Simulation summary

Crystal, Symmetry, Case, lab value, Theory, Remark, Result
YOsB₂, #62, "r²SCAN geometry, b < a < c setting", -, PBEsol, -, ballistic conductance per area (across the (001) plane) 0.223 ×10¹⁵ S/m²; ballistic conductance per area (across the (100) plane) 0.281 ×10¹⁵ S/m²; ballistic conductance per area (across the (010) plane) 0.241 ×10¹⁵ S/m²; ballistic conductance per area (across the (110) plane) 0.258 ×10¹⁵ S/m²; ballistic conductance per area (across the (101) plane) 0.244 ×10¹⁵ S/m²; ballistic conductance per area (across the (011) plane) 0.236 ×10¹⁵ S/m²
InGaZnO₄ in the R3m structure with 11.1% Zr occupancy of the Ga positions (dopant density 1.4×10²¹ cm⁻³), -, "crystalline, Ga and Zn in distinct layers, ordered neutral dopants, lattice constants fixed at pristine r2SCAN values, SOC neglected", -, LAK on r2SCAN geometries, not checked against measurements, "band velocity relative to the undoped band's (corrected for the array's band folding, at the Fermi surface) 0.98; spectral weight kept by the unfolded band (at the Fermi surface) 96 %; share of the band on Zr (at the Fermi surface) 1.1 %; share of the band on the replaced atom before doping (at the Fermi surface) 1.9 %"
Rh(acac)(CO)2 adsorbed on Rh(111) precovered with 5.1 H per nm², -, "1.57 nm² cell, acac: acetylacetonate", -, optB88-vdW//rev-vdW-DF2, the same calculation in rev-vdW-DF2 missed its lab check on clean surfaces, adsorption energy (negative if bound) -3.21 eV; change in adsorption energy from the clean surface (positive if weaker) 0.06 eV
acid–base equilibrium [Mo(OH)(H₂O)₅]²⁺ ⇌ H⁺ + [Mo(OH)₂(H₂O)₄]⁺ in aqueous medium, -, -, -, r2SCAN-D4/SMD//B3LYP-D4 with no outer waters and a literature proton hydration energy, the same calculation in ωB97M-V/SMD missed its lab check; the method's mean absolute error on like measurements is 4.0 log units, pKa at 25 °C 2.3
"C–Co pair (neutral atoms, isolated)", -, "lowest-energy state found, separate α and β spatial orbitals", -, scalar-relativistic r2SCAN, -, expectation value of S² (0.1 Å apart) 3.75; expectation value of S² (0.125 Å apart) 3.75; expectation value of S² (0.15 Å apart) 3.75; expectation value of S² (0.2 Å apart) 3.75; expectation value of S² (0.25 Å apart) 0.77; expectation value of S² (0.3 Å apart) 0.77
CHNH2 adsorbed on Si/Ti-terminated C54-TiSi2(131) (axes a < b < c), -, -, -, RPBE//rev-vdW-DF2, the same calculation in rev-vdW-DF2 missed its lab check, "formation energy (against CH4(g), NH3(g) and H2(g)) 1.25 eV"
aqueous reaction of HF with the Al-silicate model cluster [Al(OH)₃-OSi(OH)₃]⁻ to break the Al-O bond, -, "3 additional explicit H₂O, etchant at 1 mol L⁻¹, path starting with binding of the new group at the metal center", -, PBE0-D3(BJ)/SMD//B3LYP-D4, "this method missed its lab check; the metal has fewer neighbors than in many solids, so may react far more easily than its film; the metal may hold too few waters; ωB97M-V's barriers on metals are below measured ones; forms with a further bridge, which can be much lower, were left out", "Gibbs energy barrier at 25 °C (largest rise from the reactants or any minimum reached first) 64.8 kJ/mol; log10 of the Eyring rate per bond in s⁻¹ (25 °C, 1 mol/L of etchant) 1.4"
gas-phase reaction AsH2(vinyl) → AsH3 + C2H2, -, -, -, CCSD(T)//PBE0-D3(BJ), not checked against measurements, reaction enthalpy at 298 K 139.8 kJ/mol
TaCl₂⁺ formation from gas-phase TaCl₂Br (e⁻ + TaCl₂Br → TaCl₂⁺ + Br + 2e⁻), -, -, -, ωB97M-V//ωB97X-D3(BJ), not checked against measurements; a ground state's spin is unsure, thermochemical threshold energy at 0 K 11.76 eV
aqueous cleavage of the Si-O bond of Si(OH)-O at a bridgehead of the cage Si(OSiH2O)3SiH (a cluster model of SiO2) by acid hydrolysis with H3O⁺, -, "3 added explicit waters, c(etchant) = 1 mol/L, along the associative path", -, PBE0-D3(BJ)/SMD//B3LYP-D4, "this method missed its lab check; probably too high, as the hydronium must stay beside the bond", Gibbs energy of the product complex relative to the separated reactants (25 °C) 40.1 kJ/mol
interstitial H in amorphous In-Ga-Zn oxide (In:Ga:Zn = 1:3:6), -, "154-atom sample no. 8, Fermi level at the conduction band minimum, against ½H2", -, DD-PBE0, a learned potential made the glass; not checked against measurements; includes a lasting rearrangement of the glass, "formation energy at the most stable site (charge -1, as a hydroxyl beside two trapped electrons) -0.20 eV"
"SiH₃Cl(ads) → SiH₂Cl(ads) + H(ads) on MoSi₂(112) (tetragonal, Si termination, F precoverage 14.5 nm⁻²)", -, lateral cell area: 1.24 nm², -, RPBE//rev-vdW-DF2, "not checked against measurements; the surface itself rearranges; the layer rearranges into a higher form than its reference, and a lower one may exist; the layer has a lower arrangement that the search missed; may include a further rebuilding of the surface", reaction energy (each species adsorbed separately) 0.54 eV
"GaEt3 adsorbed on bare Si0.5Ge0.5(100), with buckled dimers (p(2×2))", -, "molecular adsorbate, areal density 0.82 nm⁻²", -, r2SCAN+rVV10, "this method missed its lab check; one random arrangement of the alloy; at best metastable, as a reacted form is lower in r2SCAN+rVV10", adsorption energy (negative if bound) -1.26 eV
"MFM capacitor at V = 0 (film: Pca21 Hf₀.₅Zr₀.₅O₂ (001), both electrodes: Mo (110))", -, "8 cation planes thick, ordered alloy, bcc Mo strained to fit the film, abrupt single-domain model, polarization counted from cubic fluorite, with Ta in place of all the outermost cations and 1/2 O added for each outermost cation at its top interface, polarized away from the top interface", -, r2SCAN+rVV10, the same calculation in HSE06 missed its lab check, electron barrier (interface that the polarization points away from) 2.03 eV; electron barrier (interface that the polarization points toward) 1.48 eV; hole barrier (interface that the polarization points away from) 2.60 eV; hole barrier (interface that the polarization points toward) 3.15 eV
"Sc on the Hf sublattice at the 180° domain boundary on (010) in polar orthorhombic HfO₂ (Pca2_1, No. 29)", -, "defect of charge -1 at (0, 0, 0) in paraelectric parent coordinates, one per 53 Å² of Pbca-like wall, tetragonal pattern inverted, polar layers unshifted, oxygen traversing the cation plane as the wall advances", -, r2SCAN+rVV10, "not checked against measurements; uncorrected for its images' field, which can attract the wall", barrier for the wall to step through the defect (easier direction) 0.895 eV; barrier for the wall to step through the defect (harder direction) 0.904 eV; highest overall climb for the wall to pass the defect (easier direction) 0.895 eV; highest overall climb for the wall to pass the defect (harder direction) 0.904 eV
one Co atom on free-standing single-layer h-BN from which one hexagonal ring of six atoms is removed, -, "initial adsorption site, periodic layer of 66 atoms per supercell", -, HSE06+rVV10 on r2SCAN+rVV10 geometries, -, highest filled level relative to the vacuum (on the atom's side) -5.56 eV; lowest empty level relative to the vacuum (on the atom's side) -3.64 eV
β-Si₃N₄(0001) surface terminated with 6.0 F and 6.0 NH per nm², -, "reaction Si* + F* + HCOOH(g) → Si(HCOO)* + HF(g) at a top Si atom (originally bonded to 3 N and 1 F), A = 1.50 nm² per surface cell", -, r2SCAN+rVV10, not checked against measurements, reaction energy of the ligand's uptake 0.65 eV
"electron-induced cleavage of a free TiCl(OH)₃ molecule into neutral TiCl(OH)₂, the OH⁺ fragment ion and 2 outgoing electrons", -, -, -, ωB97M-V//ωB97X-D3(BJ), not checked against measurements, thermochemical threshold energy at 0 K 17.25 eV
"a 4-atom Al cluster on a free monolayer of MoS2, with one top S in 16 missing", -, unreacted with the surface, -, rev-vdW-DF2, the same calculation in r2SCAN+rVV10 missed its lab check; the flat form isn't level, energy of the heaped or upright form less the flat-lying form -0.20 eV
"Br-covered Si(100) at 6.8 Br atoms/nm², starting from the clean p(2×2) buckled-dimer surface", -, A = 1.18 nm² per surface cell, -, r2SCAN+rVV10, this method missed its lab check on level shifts, highest occupied level of the slab (relative to vacuum) -5.92 eV; lowest unoccupied level of the slab (relative to vacuum) -4.66 eV
clean GaN(10-10), -, "neutral Ca atom on Ga's site, 1.32 nm² cell", -, r2SCAN+rVV10, includes a rearrangement of the surface, Bader charge of the Ca atom (in the top atomic layer) 1.54 e
hydroxylated (0001) slab of hexagonal La₂O₃ (OH coverage: 10.0 nm⁻²), -, "C atom (in C6H18HfN3; bonded to 3 H and N; one of 6 alike) of the adsorbed product of the step O-H* + Hf(NMe2)4 → O-Hf(NMe2)3* + HNMe2, coverage = 0.83/nm2", -, HSE06 ΔSCF on r2SCAN+rVV10 geometries, "its lab check passed, but had no case like this; one of several forms of this termination; the surface is metastable, as it has a lower form; the product may have lower forms; a little less sure, as it converged slowly", "core-level C 1s binding energy (from the vacuum level of the adsorbate-free surface, calibrated to one measured line) 288.95 eV"
"Pt–Bi pair (neutral atoms, isolated)", -, "lowest electronic state found, head-on collision, vs. center-of-mass energy", -, scalar-relativistic PBE0, not checked against measurements, distance of closest approach (at 300 eV) 1.063 Å; distance of closest approach (at 1000 eV) 0.807 Å; distance of closest approach (at 3000 eV) 0.604 Å
the gas-phase ion-pair formation e⁻ + ZnHBr → ZnBr⁺ + H⁻ + e⁻, -, -, -, r2SCAN-D4//ωB97X-D3(BJ), not checked against measurements, thermochemical threshold energy at 0 K 11.48 eV
the gas-phase ion-pair formation e⁻ + NiCl2(thf) → NiCl2⁻ + THF⁺ + e⁻, -, thf: tetrahydrofuran, -, B2GP-PLYP-D3(BJ)//ωB97X-D3(BJ), not checked against measurements, thermochemical threshold energy at 0 K 7.05 eV
Al(C₂H₅)₂* + CuI* -> Al(C₂H₅)₂I* + Cu* on Al-terminated θ-CuAl₂ (001), -, -, -, harmonic transition-state theory on rev-vdW-DF2, this method missed its lab check on barriers; the surface itself rearranges, "log10 of the backward rate constant in s⁻¹ (300 °C, per site at unit coverages) 6.8"
bare W(110) surface, -, "N atom (in C8H24N4Ta; bonded to 2 C and Ta) of reacted Ta(NMe2)5 (split into C8H24N4Ta (on W) and C2H6N (on W)), coverage = 0.88/nm2", -, r2SCAN on r2SCAN+rVV10 geometries, "other products may be lower; the hole is probably overscreened in this small cell; a charge-transfer final state, so the main line may lie higher", "Bader charge of N (with the core hole, counting its charge) -1.18 e; adsorbate's gain of Bader electrons with the core hole (which overstates the charge transfer) 0.85"
Ag, #225, "freestanding 1.74-nm-thick (110)-oriented thin film, 12-atomic-layer film with current flowing along [11̄0] at 300 K", -, PBEsol on rescaled r2SCAN geometries, not checked against measurements, ballistic conductance per width 21.3 G₀/nm; ballistic conductance per cross-sectional area 0.959 ×10¹⁵ S/m²; ratio to the bulk's ballistic conductance per area 1.04; ratio to the bulk's conductivity (at the same constant relaxation time) 0.987
gaseous Mo(acac), -, name: (acetylacetonato)molybdenum, -, ωB97M-V without VV10//ωB97X-D3(BJ), not checked against measurements; a ground state's spin is unsure, mean static electronic polarizability 24.1 Å³
N dangling bond (backed by three Ga) with added H near the interface of SiO2 on the polar faces of GaN, -, "1.1 Å inside GaN from interface 2, SiO₂/GaN on the (0001̄) N face", -, HISS, one site in one model; a lower structure may be missing; not checked against measurements, binding energy (positive if bound) relative to a free H atom (charge 0 before and after) 5.03 eV; binding energy (positive if bound) relative to a free H atom (Fermi level at the VBM of GaN) 5.03 eV; binding energy (positive if bound) relative to a free H atom (Fermi level at mid-gap of GaN) 5.03 eV; binding energy (positive if bound) relative to a free H atom (Fermi level at the CBM of GaN) 3.02 eV
the transition state of the gas-phase protolysis Ru(EtCp)(dmpd) + HI → Ru(EtCp)I + Hdmpd, -, "singlet path, step 1 of 2; Hdmpd: 2,4-dimethyl-1,3-pentadiene, dmpd: 2,4-dimethylpentadienyl", -, ωB97X-D3(BJ), -, H-C distance (bond that the reaction forms) 1.59 Å; H-C Mayer bond order (bond that the reaction forms) 0.25
Cu(335), #225, unreconstructed (111) vicinal, "Cu (Fm-3m): mean surface energy 1.7 J/m² (approximate, solid-vapour)", RPBE on rescaled PBEsol geometries, not checked against measurements, surface energy 1.23 J/m2